Crystal & Space group & Case & Method & Remark & Result \\
\hline
reaction Sc(acac)3* → Sc(CH3C(O)CHC(CH2)O)(acac)2* + H* on Al/Sc-terminated Al3Sc(111) precovered with 4.9 CH3 per nm² & - & 2.03 nm² cell, acac: acetylacetonate & r2SCAN+rVV10//rev-vdW-DF2 & the same calculation in rev-vdW-DF2 missed its lab check on clean surfaces' barriers & activation energy from the adsorbed reactant 1.23 eV \\
m-ZrO$_2$ & - & N replacing O paired with Hf replacing Zr, charge +2, spin 1/2, on the O site with 3 Zr at a mean 2.09 Å, about C1 symmetry, nucleus: Hf with 6 O at 2.06 to 2.25 Å and 1 N at 2.24 Å, part of the defect, 2.24 Å from the atom with the most spin & DFT-HSE06 & - & net spin within the atom's Voronoi cell -0.004 electrons; local p-channel spin population (PAW-sphere projection) -0.001 electrons; integrated d spin density inside the atomic PAW sphere -0.006 electrons \\
amorphous GeSe network & - & reaction Ge-Se + H2 → Ge-H + H-Se of one molecule with one Ge-Se bond, single typical site: bond length 2.52 Å, Ge under attack with 3 Se neighbors, departing Se with 2 Ge neighbors and a bond angle of 109° & r2SCAN on r2SCAN+rVV10 geometries & barely checked against measurements; a learned potential made the glass; probably about 0.2 eV too low, to judge by coupled cluster on molecules; the attacked bond doesn't fully break; includes a lasting rearrangement of the glass & relative TS energy ΔE$_{TS}$ (w.r.t. the gas-phase reactant and guest-free glass) 1.76 eV \\
α-quartz SiO2 & P3221 & B on Si's site next to Zr on Si's site, in its lowest form at each charge & DD-r2SCAN & not checked against measurements & defect relaxation volume for q = 0 4.1 Å³ \\